DFT results

HSE06//r2SCAN+rVV10 gives the reaction NH2(surface) + 1/2 Cl2(g) → Cl(surface) + 1/2 N2(g) + H2(g) on β-Si3N4(0001) with 6.0 NH2 and 6.0 NH per nm², after replacing 6.0 NH2 per nm² by Cl (1.50 nm² cell) (remark: not checked against measurements) a mean reaction energy (from zero up to this coverage) of -0.21 eV.
r2SCAN+rVV10 predicts that the reaction O(surface) + F2(g) → 2 F(surface) + 1/2 O2(g) on rearranged form of amorphous Al2O3 with F, after replacing 5.4 O per nm² by 2 F each (1.11 nm² cell) (remark: not checked against measurements; a rebuilt layer, which a real surface needn't reach; one patch of a glass that a learned potential made) has a mean reaction energy (from zero up to this coverage) of -4.73 eV.
RPBE//r2SCAN+rVV10 gives the reaction 1/2 Br2(g) → Br(surface) on Br-adsorbed Al(111) (θ = 10.9 Br/nm², initially adsorbate-free surface) (0.83 nm^2 surface supercell) (remark: r2SCAN+rVV10 missed its lab check; a rebuilt layer, which a real surface needn't reach) a mean reaction energy (from zero up to this coverage) of -1.40 eV and a mean reaction energy (from 7.3 per nm² up to this coverage) of -1.28 eV.
rev-vdW-DF2//r2SCAN+rVV10 predicts that the reaction O(surface) + 2 HBr(g) → 2 Br(surface) + H2O(g) on initially bare a-InGaZnO4 after replacement of 0.9 O/nm² with Br (2 Br per O replaced) (1.16 nm^2 surface supercell) (remark: not checked against measurements; one patch of a glass that a learned potential made) has a mean reaction energy (from zero up to this coverage) of -3.06 eV.
rev-vdW-DF2//r2SCAN+rVV10 gives the reaction N(surface) + 2 H2O(g) → 2 O(surface) + NH3(g) + 1/2 H2(g) on initially clean (100) surface of TiN after 2.8 N per nm² have each been replaced by 2 O (0.71 nm^2 surface supercell) (remark: not checked against measurements; a rebuilt layer, which a real surface needn't reach) a mean reaction energy (from zero up to this coverage) of -1.37 eV and a mean reaction energy (from 1.4 per nm² up to this coverage) of -1.39 eV.
r2SCAN+rVV10 gives the reaction Cl(surface) + HF(g) → F(surface) + HCl(g) on Si(111), with one Cl on each top Si atom, after replacing 0.9 Cl per nm² by F (1.15 nm² cell) (remark: this method missed its lab check on metals) a mean reaction energy (from zero up to this coverage) of -0.18 eV.
RPBE//r2SCAN+rVV10 predicts that the reaction OH(surface) + HF(g) → F(surface) + H2O(g) on hydroxylated anatase TiO2(001) [4.7 terminal OH nm⁻², 0.8 OH nm⁻² → F] (1.28 nm^2 surface supercell) (remark: not checked against measurements) has a mean reaction energy (from zero up to this coverage) of -0.53 eV.
rev-vdW-DF2//r2SCAN+rVV10 predicts that the reaction 1/2 F2(g) → F(surface) on F-adsorbed Cu(110) (θ = 1.4 F/nm², initially adsorbate-free surface) (0.72 nm^2 surface supercell) (remark: r2SCAN+rVV10 missed its lab check) has a mean reaction energy (from zero up to this coverage) of -3.14 eV.
RPBE//r2SCAN+rVV10 gives the reaction H(g) → H(surface) on H-adsorbed Pd(111) (θ = 11.4 H/nm², initially adsorbate-free surface) (0.79 nm^2 surface supercell) (remark: r2SCAN+rVV10 missed its lab check; r2SCAN+rVV10's magnetism here may be an artefact) a mean reaction energy (from zero up to this coverage) of -2.61 eV.
RPBE//r2SCAN+rVV10 predicts that the reaction 1/2 H2(g) → H(surface) on initially bare CoSi2(111), ending in a Si-Co-Si trilayer, after adsorbing 3.6 H per nm² (1.10 nm^2 surface supercell) (remark: not checked against measurements) has a mean reaction energy (from zero up to this coverage) of -0.40 eV and a mean reaction energy (from 0.9 per nm² up to this coverage) of -0.40 eV.
RPBE//r2SCAN+rVV10 gives the reaction O(surface) + 2 HCl(g) → 2 Cl(surface) + H2O(g) on initially bare a-HfO2 after replacement of 0.8 O/nm² with Cl (2 Cl per O replaced) (1.20 nm^2 surface supercell) (remark: not checked against measurements; one patch of a glass that a learned potential made) a mean reaction energy (from zero up to this coverage) of -1.84 eV.
rev-vdW-DF2//r2SCAN+rVV10 predicts that the reaction O(surface) + 2 HBr(g) → 2 Br(surface) + H2O(g) on initially clean (100) surface of MgO after 5.7 O per nm² have each been replaced by 2 Br (1.41 nm^2 surface supercell) (remark: not checked against measurements; a rebuilt layer, which a real surface needn't reach) has a mean reaction energy (from zero up to this coverage) of -0.69 eV and a mean reaction energy (from 2.8 per nm² up to this coverage) of -0.53 eV.